First-principles data

TlAsI₄ [Cmmm] by revPBE+D3(BJ) => formation energy -0.6 eV per atom
Mg₂ZrGeO₆ [R3] by GGA-PBE => formation energy -2.6 eV per atom